Relaxed structures from a DFT study of Fe on Ga's site at the As core of the Lomer edge dislocation in GaAs (F-43m)

They can include metastable forms and reference structures, such as a clean host or a free molecule. Learned potentials proposed many of the starting structures, and made any amorphous part.

The defect in the dipole's cell (As280FeGa279, net moment 3 μB), relaxed in r2SCAN:
560
Lattice="19.9079 -20.1493 -2.0116 19.9108 20.1493 1.9971 0 0 16.0337" pbc="T T T"
Ga 19.943 -18.002 -0.008
As 22.038 -16.565 -0.009
As 18.066 -16.511 -0.009
Ga 20.437 -12.251 -0.009
Ga 24.431 -12.286 -0.01
Ga 16.54 -12.144 -0.011
Ga 12.621 -11.985 -0.012
As 26.511 -10.889 -0.011
As 18.528 -10.755 -0.009
As 22.451 -10.815 -0.01
As 10.616 -10.664 -0.003
As 14.631 -10.681 -0.01
Ga 8.627 -6.67 -0.004
Ga 12.598 -6.672 -0.007
Ga 16.502 -6.563 -0.007
Ga 20.375 -6.476 -0.009
Ga 24.385 -6.471 -0.011
Ga 28.474 -6.381 -0.01
Ga 32.581 -6.381 -0.012
As 10.616 -5.359 -0.004
As 6.723 -5.22 -0.002
As 14.507 -5.222 -0.005
As 18.361 -5.037 -0.008
As 22.326 -5.028 -0.009
As 26.363 -4.979 -0.012
As 34.691 -4.977 -0.013
As 30.529 -4.859 -0.013
Ga 9.395 -1.235 -0.004
Ga 11.83 -1.237 -0.003
Ga 5.547 -0.819 -0.002
Ga 15.683 -0.819 -0.007
Ga 1.533 -0.739 -0.002
Ga 19.706 -0.739 -0.01
Ga 23.756 -0.69 -0.013
Ga 37.317 -0.694 -0.016
Ga 27.869 -0.623 0.016
Ga 33.228 -0.617 -0.008
As 19.547 -19.402 1.997
Ga 18.286 -15.096 1.995
Ga 22.254 -15.142 1.995
As 20.324 -13.673 1.995
As 24.344 -13.739 1.994
As 16.472 -13.517 1.997
Ga 18.533 -9.361 1.995
Ga 22.457 -9.37 1.994
Ga 26.503 -9.398 1.994
Ga 10.616 -9.325 2.001
Ga 14.626 -9.335 1.995
As 8.607 -8.009 2.002
As 12.627 -8.011 1.999
As 16.579 -7.934 1.996
As 20.473 -7.9 1.995
As 24.466 -7.933 1.993
As 28.514 -7.882 1.993
Ga 10.611 -4.027 1.999
Ga 6.838 -3.858 2.001
Ga 14.388 -3.86 1.997
Ga 18.167 -3.624 1.996
Ga 22.143 -3.594 1.994
Ga 26.228 -3.532 1.998
Ga 34.825 -3.523 1.993
Ga 30.528 -3.372 1.997
As 8.788 -2.51 2.001
As 12.44 -2.512 2.003
As 5.114 -2.21 2.002
As 16.116 -2.212 1.998
As 20.057 -2.147 1.996
As 24.072 -2.117 1.992
As 36.985 -2.115 1.989
As 28.232 -2.05 2.006
As 32.825 -2.029 1.993
Ga 8.18 1.91 2.002
Ga 13.049 1.909 2.001
Ga 4.048 2.1 2.003
Ga 17.185 2.097 1.999
Ga 21.204 2.146 1.996
Ga 25.148 2.206 1.988
Ga 35.914 2.206 1.988
Ga 28.794 2.665 1.986
Ga 32.254 2.68 1.984
As 10.617 3.104 2.001
As 6.237 3.467 2.002
As 14.996 3.462 2.001
As 19.105 3.581 1.999
As 23.081 3.637 1.995
As 26.78 3.94 1.985
As 34.275 3.935 1.989
As 30.519 4.278 1.982
Ga 8.601 7.715 2.001
Ga 12.635 7.714 2
Ga 16.712 7.861 1.999
Ga 20.705 7.897 1.997
Ga 24.592 8.019 2.001
Ga 28.51 8.181 1.998
As 10.618 9.237 2
As 14.632 9.26 1.999
As 18.69 9.333 1.999
As 22.606 9.404 2
As 26.502 9.482 1.999
Ga 24.638 13.59 1.996
Ga 16.761 13.68 1.999
Ga 20.768 13.676 1.998
As 18.819 15.124 1.998
As 22.781 15.115 1.997
Ga 19.943 -18.002 4.001
As 22.039 -16.565 4
As 18.067 -16.51 4
Ga 20.438 -12.251 4
Ga 24.431 -12.286 3.999
Ga 16.544 -12.141 4.001
Ga 12.628 -11.98 4.002
As 26.512 -10.889 3.998
As 18.531 -10.753 4.001
As 22.452 -10.815 3.998
As 10.615 -10.669 4.003
As 14.635 -10.677 4.002
Ga 8.628 -6.667 4.004
Ga 12.601 -6.669 4.001
Ga 16.501 -6.565 4.001
Ga 20.374 -6.477 3.999
Ga 24.381 -6.476 4
Ga 28.472 -6.387 3.999
Ga 32.583 -6.387 3.998
As 10.617 -5.358 4.005
As 6.723 -5.218 4.006
As 14.509 -5.22 4.003
As 18.36 -5.038 4.001
As 22.324 -5.028 3.999
As 26.359 -4.987 4.001
As 34.692 -4.98 3.997
As 30.529 -4.867 4
Ga 9.395 -1.236 4.005
Ga 11.83 -1.237 4.007
Ga 5.547 -0.82 4.007
Ga 15.681 -0.821 4.003
Ga 1.533 -0.74 4.007
Ga 19.701 -0.742 4.001
Ga 23.743 -0.699 3.998
Ga 37.315 -0.697 3.994
Ga 27.833 -0.628 3.997
Ga 33.223 -0.621 3.995
As 7.746 0.53 4.006
As 13.484 0.527 4.006
As 3.671 0.697 4.008
As 17.561 0.693 4.003
As 21.596 0.744 4.001
As 25.635 0.818 3.997
As 35.422 0.819 3.994
As 29.281 1.346 4.001
As 31.767 1.348 3.995
Ga 10.617 4.631 4.005
Ga 6.401 4.909 4.006
Ga 14.832 4.906 4.005
Ga 18.888 5.005 4.003
Ga 22.857 5.052 3.999
Ga 26.682 5.304 3.991
Ga 34.369 5.306 3.993
Ga 30.524 5.571 3.988
As 8.582 6.209 4.005
As 12.653 6.208 4.005
As 16.798 6.406 4.004
As 20.818 6.474 4.002
As 24.669 6.634 3.999
As 28.518 6.84 3.996
As 32.531 6.838 3.994
Ga 10.619 10.742 4.005
Ga 14.642 10.751 4.004
Ga 18.686 10.78 4.003
Ga 22.606 10.794 4.003
Ga 26.511 10.825 4.001
As 16.677 12.217 4.003
As 24.559 12.223 4.002
As 12.632 12.268 4.004
As 20.666 12.253 4.003
Ga 22.974 16.529 4
Ga 19.004 16.556 4.002
As 21.087 18.005 4
As 19.547 -19.402 6.005
Ga 18.286 -15.096 6.005
Ga 22.254 -15.142 6.004
As 20.324 -13.673 6.004
As 24.344 -13.739 6.003
As 16.472 -13.517 6.006
Ga 18.532 -9.361 6.006
Ga 22.454 -9.372 6.004
Ga 26.502 -9.401 6.003
Ga 10.615 -9.324 6.004
Ga 14.625 -9.335 6.007
As 8.606 -8.009 6.008
As 12.627 -8.01 6.006
As 16.578 -7.934 6.008
As 20.473 -7.9 6.005
As 24.464 -7.938 6.003
As 28.513 -7.885 6.002
Ga 10.611 -4.027 6.009
Ga 6.838 -3.859 6.01
Ga 14.387 -3.86 6.008
Ga 18.165 -3.625 6.005
Ga 22.14 -3.597 6.004
Ga 26.228 -3.526 6.002
Ga 34.825 -3.522 6
Ga 30.527 -3.369 6.001
As 8.788 -2.51 6.009
As 12.44 -2.512 6.012
As 5.114 -2.211 6.011
As 16.115 -2.212 6.008
As 20.055 -2.149 6.005
As 24.067 -2.119 6.003
As 36.985 -2.116 5.999
As 28.229 -2.031 6.001
As 32.823 -2.026 6
Ga 8.18 1.91 6.01
Ga 13.048 1.909 6.009
Ga 4.049 2.099 6.012
Ga 17.183 2.097 6.007
Ga 21.201 2.145 6.005
Ga 25.14 2.203 6.004
Ga 35.916 2.207 5.998
Ga 28.792 2.68 6
Ga 32.255 2.682 6
As 10.617 3.104 6.01
As 6.237 3.467 6.01
As 14.995 3.462 6.01
As 19.103 3.581 6.008
As 23.077 3.637 6.006
As 26.773 3.938 6.001
As 34.277 3.936 5.999
As 30.523 4.281 6
Ga 8.601 7.714 6.009
Ga 12.635 7.714 6.009
Ga 16.711 7.861 6.008
Ga 20.704 7.897 6.006
Ga 24.597 8.009 6.003
Ga 28.511 8.17 6.001
As 10.618 9.236 6.009
As 14.632 9.259 6.008
As 18.689 9.333 6.007
As 22.61 9.397 6.005
As 26.505 9.475 6.003
Ga 24.637 13.593 6.004
Ga 16.762 13.678 6.008
Ga 20.767 13.678 6.006
As 18.817 15.125 6.006
As 22.78 15.117 6.005
Ga 19.942 -18.001 8.009
As 22.038 -16.564 8.008
As 18.066 -16.511 8.009
Ga 20.436 -12.252 8.01
Ga 24.43 -12.287 8.008
Ga 16.539 -12.144 8.013
Ga 12.619 -11.985 8.016
As 26.511 -10.89 8.008
As 18.527 -10.755 8.011
As 22.451 -10.816 8.009
As 10.615 -10.663 8.009
As 14.629 -10.682 8.013
Ga 8.627 -6.67 8.013
Ga 12.598 -6.671 8.011
Ga 16.501 -6.563 8.011
Ga 20.374 -6.476 8.009
Ga 24.381 -6.476 8.005
Ga 28.472 -6.387 8.005
Ga 32.583 -6.386 8.004
As 10.615 -5.359 8.014
As 6.722 -5.22 8.014
As 14.507 -5.221 8.013
As 18.36 -5.036 8.01
As 22.324 -5.028 8.009
As 26.358 -4.987 8.003
As 34.692 -4.98 8.004
As 30.529 -4.867 8.003
Ga 9.395 -1.236 8.014
Ga 11.83 -1.237 8.015
Ga 5.547 -0.819 8.015
Ga 15.681 -0.82 8.011
Ga 1.533 -0.74 8.017
Ga 19.701 -0.742 8.01
Ga 23.743 -0.699 8.009
Ga 37.315 -0.697 8.004
Ga 27.833 -0.628 8.006
Ga 33.222 -0.621 8.005
As 7.746 0.53 8.015
As 13.484 0.527 8.014
As 3.671 0.697 8.016
As 17.561 0.693 8.011
As 21.596 0.744 8.01
As 25.635 0.818 8.01
As 35.422 0.819 8.003
As 29.281 1.345 7.998
As 31.767 1.347 8.005
Ga 10.617 4.63 8.014
Ga 6.401 4.909 8.015
Ga 14.832 4.906 8.014
Ga 18.888 5.005 8.012
Ga 22.857 5.052 8.012
Ga 26.682 5.304 8.012
Ga 34.368 5.306 8.006
Ga 30.523 5.57 8.012
As 8.582 6.209 8.014
As 12.653 6.208 8.013
As 16.797 6.406 8.013
As 20.818 6.474 8.011
As 24.669 6.634 8.008
As 28.518 6.84 8.006
As 32.53 6.837 8.004
Ga 10.619 10.74 8.013
Ga 14.643 10.749 8.013
Ga 18.687 10.779 8.012
Ga 22.606 10.794 8.006
Ga 26.51 10.825 8.003
As 16.678 12.216 8.012
As 24.559 12.223 8.006
As 12.633 12.264 8.013
As 20.666 12.253 8.009
Ga 22.974 16.528 8.009
Ga 19.005 16.556 8.011
As 21.087 18.004 8.009
As 19.548 -19.402 10.013
Ga 18.279 -15.096 10.015
Ga 22.25 -15.142 10.014
As 20.32 -13.674 10.013
As 24.342 -13.74 10.012
As 16.462 -13.522 10.017
Ga 18.532 -9.361 10.014
Ga 22.456 -9.369 10.012
Ga 26.502 -9.398 10.011
Ga 10.612 -9.327 10.016
Ga 14.625 -9.333 10.014
As 8.604 -8.011 10.017
As 12.624 -8.012 10.016
As 16.578 -7.933 10.015
As 20.473 -7.9 10.013
As 24.466 -7.933 10.012
As 28.514 -7.882 10.011
Ga 10.61 -4.027 10.017
Ga 6.838 -3.859 10.018
Ga 14.387 -3.86 10.016
Ga 18.167 -3.623 10.015
Ga 22.143 -3.594 10.014
Ga 26.228 -3.532 10.005
Ga 34.825 -3.523 10.007
Ga 30.529 -3.373 10.005
As 8.787 -2.51 10.018
As 12.439 -2.512 10.02
As 5.114 -2.211 10.02
As 16.115 -2.212 10.016
As 20.057 -2.147 10.015
As 24.072 -2.117 10.015
As 28.232 -2.051 9.996
As 36.985 -2.116 10.008
As 32.825 -2.029 10.007
Ga 8.18 1.91 10.019
Ga 13.049 1.909 10.018
Ga 4.048 2.099 10.02
Ga 17.185 2.097 10.015
Ga 21.204 2.146 10.014
Ga 25.148 2.206 10.019
Ga 35.914 2.206 10.009
Ga 28.793 2.665 10.013
Ga 32.253 2.679 10.017
As 10.617 3.104 10.018
As 6.237 3.466 10.019
As 14.996 3.462 10.019
As 19.105 3.581 10.017
As 23.08 3.637 10.017
As 26.78 3.94 10.018
As 34.275 3.934 10.009
As 30.519 4.277 10.018
Ga 8.601 7.714 10.019
Ga 12.635 7.713 10.018
Ga 16.712 7.86 10.018
Ga 20.704 7.897 10.016
Ga 24.591 8.019 10.006
Ga 28.509 8.182 10.004
As 10.618 9.236 10.018
As 14.633 9.259 10.018
As 18.69 9.333 10.017
As 22.605 9.404 10.01
As 26.502 9.482 10.007
Ga 24.638 13.59 10.012
Ga 16.762 13.678 10.015
Ga 20.768 13.676 10.014
As 18.819 15.123 10.014
As 22.781 15.115 10.013
Ga 19.924 -17.999 12.018
As 22.028 -16.565 12.017
As 18.04 -16.511 12.017
Ga 20.437 -12.251 12.017
Ga 24.431 -12.286 12.016
Ga 16.541 -12.143 12.018
Ga 12.623 -11.981 12.018
As 26.511 -10.888 12.015
As 18.528 -10.755 12.018
As 22.451 -10.815 12.016
As 10.612 -10.668 12.02
As 14.632 -10.679 12.018
Ga 8.627 -6.67 12.021
Ga 12.598 -6.671 12.019
Ga 16.501 -6.563 12.019
Ga 20.375 -6.476 12.017
Ga 24.385 -6.471 12.016
Ga 28.474 -6.381 12.014
Ga 32.581 -6.381 12.014
As 10.615 -5.359 12.021
As 6.722 -5.22 12.023
As 14.507 -5.222 12.02
As 18.36 -5.037 12.018
As 22.325 -5.028 12.017
As 26.363 -4.979 12.016
As 34.691 -4.977 12.013
As 30.528 -4.859 12.015
Ga 9.395 -1.235 12.022
Ga 11.83 -1.237 12.024
Ga 5.546 -0.82 12.024
Ga 15.683 -0.82 12.02
Ga 1.533 -0.739 12.025
Ga 19.706 -0.739 12.02
Ga 23.756 -0.689 12.02
Ga 37.317 -0.694 12.013
Ga 27.869 -0.625 11.986
Ga 33.227 -0.616 12.008
As 7.745 0.53 12.023
As 13.486 0.526 12.023
As 3.671 0.697 12.024
As 17.565 0.693 12.019
As 21.605 0.744 12.017
As 25.657 0.813 12.015
As 35.424 0.816 12.011
As 31.752 1.323 11.997
As 29.274 1.35 12.013
Ga 10.618 4.63 12.023
Ga 6.399 4.909 12.024
Ga 14.834 4.905 12.023
Ga 18.892 5.003 12.023
Ga 22.863 5.051 12.024
Ga 26.67 5.323 12.021
Ga 34.355 5.3 12.02
Ga 30.504 5.558 12.041
As 8.581 6.209 12.023
As 12.654 6.208 12.022
As 16.8 6.405 12.022
As 20.82 6.473 12.021
As 24.659 6.65 12.008
As 32.515 6.829 12.018
As 28.513 6.854 12.004
Ga 10.619 10.742 12.022
Ga 14.642 10.751 12.021
Ga 18.686 10.78 12.02
Ga 22.606 10.793 12.017
Ga 26.509 10.821 12.015
As 16.677 12.217 12.02
As 24.559 12.222 12.016
As 12.632 12.268 12.022
As 20.666 12.252 12.018
Ga 22.974 16.527 12.018
Ga 19.005 16.556 12.019
As 21.087 18.004 12.018
As 19.547 -19.402 14.022
Ga 18.28 -15.096 14.019
Ga 22.251 -15.142 14.02
As 20.32 -13.674 14.02
As 24.342 -13.74 14.02
As 16.463 -13.522 14.02
Ga 18.532 -9.361 14.022
Ga 22.457 -9.369 14.02
Ga 26.503 -9.397 14.019
Ga 10.613 -9.327 14.023
Ga 14.625 -9.334 14.021
As 8.605 -8.011 14.026
As 12.625 -8.013 14.023
As 16.578 -7.933 14.023
As 20.473 -7.9 14.021
As 24.466 -7.933 14.019
As 28.514 -7.88 14.019
Ga 10.61 -4.028 14.025
Ga 6.838 -3.86 14.027
Ga 14.388 -3.861 14.024
Ga 18.168 -3.624 14.022
Ga 22.146 -3.594 14.02
Ga 26.243 -3.515 14.019
Ga 34.822 -3.518 14.017
Ga 30.519 -3.357 14.018
As 8.788 -2.51 14.026
As 12.439 -2.513 14.029
As 5.115 -2.211 14.028
As 16.116 -2.213 14.024
As 20.059 -2.148 14.022
As 24.074 -2.117 14.02
As 36.986 -2.117 14.015
As 28.238 -2.017 14.018
As 32.826 -2.02 14.017
Ga 8.178 1.91 14.027
Ga 13.055 1.908 14.026
Ga 4.041 2.1 14.029
Ga 17.201 2.097 14.023
Ga 21.243 2.149 14.021
Ga 25.253 2.228 14.02
Ga 35.872 2.217 14.015
Fe 28.744 2.544 14.017
Ga 32.153 2.67 14.017
As 10.618 3.103 14.027
As 6.233 3.466 14.027
As 15.006 3.461 14.027
As 19.13 3.579 14.025
As 23.136 3.637 14.023
As 34.201 3.924 14.016
As 26.881 3.99 14.018
As 30.363 4.237 14.018
Ga 8.601 7.715 14.026
Ga 12.635 7.714 14.026
Ga 16.712 7.861 14.025
Ga 20.703 7.898 14.024
Ga 24.592 8.014 14.02
Ga 28.506 8.171 14.018
As 10.618 9.237 14.026
As 14.632 9.26 14.025
As 18.689 9.334 14.025
As 22.606 9.402 14.022
As 26.502 9.479 14.02
Ga 24.638 13.589 14.021
Ga 16.761 13.68 14.024
Ga 20.768 13.676 14.023
As 18.819 15.124 14.023
As 22.781 15.115 14.022
As 7.746 0.53 16.032
As 13.486 0.526 16.032
As 3.671 0.697 16.033
As 17.565 0.693 16.029
As 21.605 0.745 16.027
As 25.656 0.814 16.026
As 35.424 0.816 16.02
As 31.754 1.324 16.038
As 29.276 1.352 16.019
Ga 10.618 4.631 16.03
Ga 6.4 4.909 16.031
Ga 14.835 4.906 16.029
Ga 18.893 5.003 16.026
Ga 22.865 5.052 16.021
Ga 26.672 5.323 16.015
Ga 34.356 5.3 16.011
Ga 30.508 5.559 15.993
As 8.581 6.209 16.03
As 12.655 6.208 16.03
As 16.801 6.405 16.029
As 20.822 6.473 16.027
As 24.661 6.65 16.032
As 32.518 6.831 16.015
As 28.515 6.854 16.032
Ga 10.619 10.743 16.03
Ga 14.642 10.752 16.029
Ga 18.686 10.781 16.029
Ga 22.606 10.793 16.027
Ga 26.51 10.821 16.024
As 16.677 12.218 16.029
As 24.559 12.222 16.026
As 12.631 12.269 16.029
As 20.666 12.252 16.027
Ga 22.975 16.527 16.026
Ga 19.005 16.555 16.027
As 21.087 18.004 16.026
